Calculated properties

We ran PBEsol on Ti5MnRh4 in P4/mmm and found that its volume is 14.1 Å³ per atom.
We ran PBEsol on LaRuIrP2 in P4/nmm, #129 and found that its energy of formation is -1.11 eV per atom.
We ran HSE06 on the SrTiNiAs2(100) surface in I-4m2, #119 (3.9 Å film) (remark: doubtful: it includes the strain energy of another functional's geometry) and found that its surface energy is 0.97 J/m².
We ran HSE06 on BeMg2TeSeS in Cm and found that its volume is 23.9 Å³ per atom.
When the (010) surface of Zr2TiIr2In3 in Amm2 (12.9 Å film) is calculated with r2SCAN+SOC, the work function is 3.89 eV.
We ran PBEsol on the ScAgSn(11-20) surface in P-6m2, #187 (11.7 Å film) and found that its density of states within about 0.2 eV of the Fermi level is 0.792 states/eV per atom.
When the Mg4NiCu(101) surface in P4/mcc, #124 (8.0 Å film) is calculated with HSE06, the work function is 3.68 eV.
We ran HSE06 on Ge substituting for Sb (site 5 of 5) in In7P2Sb5 in P1 (1 in 10) and found that its calculated gap between filled and empty levels is 0.000 eV.
We ran r2SCAN+rVV10 on the Cr_Si defect in silver orthosilicate (Ag4SiO4) in P42/n, #86 (1 in 4) and found that its net spin moment of the cell is 2 μB and its largest spin moment on one atom is 1.513 μB.
We ran PET-OMat-S (machine-learned potential) on Zr2ZnAl in I4/mmm, #139 and found that its bulk modulus is 98 GPa.
We ran PBEsol on Ta15W in Pm-3m, #221 and found that its density of states within about 0.4 eV of the Fermi level is 1.221 states/eV per atom.
When the La3Co2Ge4(010) surface in C2/m, #12 (8.3 Å film) is calculated with BEEF-vdW, the work function is 3.58 eV.
We ran HSE06 on the Pd_Cu defect in chalcopyrite copper aluminum diselenide (1 in 16) and found that its lattice constant a is 5.664 Å, its lattice constant c is 10.99 Å, its mean distance from the doped site to its 4 nearest neighbours is 2.539 Å and its change in volume per atom is 0.452 %.
We ran r2SCAN on the neutral V_Al defect in BaLaAl2Ge2 in P-3m1, #164 (54-atom cell) (remark: doubtful: the cells may differ in a second way, such as a distortion that only some of them made, so their differences needn't come from the stated change) and found that its largest shift of a host atom is 0.157 Å.
When the Heusler ZrNi2In(110) surface in Fm-3m, #225 (4.4 Å film) is calculated with vdW-DF-C09 (remark: doubtful: it includes the strain energy of another functional's geometry), the surface energy is 2.01 J/m².
When the Sc_Zr defect (18-fold site) in Zr2Co12P7 in P-6, #174 (1 in 4) is calculated with MACE-MPA-0 (machine-learned potential), the substitution energy is -0.22 eV.
We ran HSE06 on the Ba3MoO6(010) surface in C2/m, #12 (9.1 Å film) and found that its mean distance to the nearest neighbour is 2.108 Å, its distance between the film's outermost nuclei is 8.568 Å and its shortest distance between two atoms is 1.776 Å.
When the Bi_Sr defect in BaSr2Sc2O6 in I4/mmm, #139 (1 in 6) is calculated with r2SCAN, the substitution energy is 5.63 eV.
When the Y3ScAg2(110) surface in P4/mmm, #123 (5.0 Å film) is calculated with PBEsol, the density of states within about 0.2 eV of the Fermi level is 1.332 states/eV per atom.
We ran r2SCAN on In3B2P2As3 in Imm2, #44 and found that its density is 5.200 g/cm³, its mean distance to the nearest neighbour is 2.345 Å and its mean distance from B to its 4 nearest neighbours is 2.194 Å.
When Sr2Ca2FePtO8 in Amm2, #38 is calculated with r2SCAN, the mean distance from Ca to its 9 nearest neighbours is 2.634 Å.
When Ca2MgAu in P4/mmm, #123 is calculated with r2SCAN, the density of states within about 0.4 eV of the Fermi level is 0.668 states/eV per atom.
We ran HSE06 on Ir2ZnGa in Cmmm and found that its calculated band gap is 0.00 eV.
We ran SOGGA on the neutral N_i defect in VW3CN3 in P3m1, #156 (32-atom cell, from the pure elements) (remark: doubtful: it includes the strain energy of another functional's geometry) and found that its defect formation energy is 3.03 eV.
We ran PBEsol on the D022 vanadium trialuminide(100) surface (3.7 Å film) and found that its work function is 4.44 eV.
When the (001) surface of CoCu8 in I4/mmm (7.1 Å film) is calculated with HSE06, the calculated band gap is 0.00 eV.
When the hexagonal uranium disilicide(11-20) surface (10.0 Å film) is calculated with PBEsol, the work function is 3.84 eV. In the lab, USi2 (phase not stated) shows a work function of 3 eV (thermionic emission).
When the (110) surface of Y3ScAl4 in P4/mmm (12.4 Å film) is calculated with r2SCAN, the density of states within about 0.2 eV of the Fermi level is 0.495 states/eV per atom.
When PdN2O6 in P21/c is calculated with r2SCAN+rVV10, the lattice constant b is 5.926 Å, the lattice constant c is 8.141 Å, the density is 3.628 g/cm³, the mean distance to the nearest neighbour is 1.328 Å, the β of the conventional cell is 108.6 ° and the mean spacing of the layers is 4.372 Å.
When the Hg3Zn2Te5(11-20) surface in R3m, #160 (6.7 Å film) is calculated with HISS, the calculated smallest direct gap is 2.008 eV.
When the W_Zr defect (site 2 of 2) in Zr4NbC5 in I4/mmm, #139 (25% W) is calculated with HSE06, the density of states within about 0.4 eV of the Fermi level is 0.257 states/eV per atom.
We ran r2SCAN on the neutral V_Mg defect in Ca2MgNi2 in P4/mbm, #127 (30-atom cell) and found that its mean outward shift of the defect site's first shell of neighbours is 0.277 Å and its largest shift of a host atom is 0.290 Å.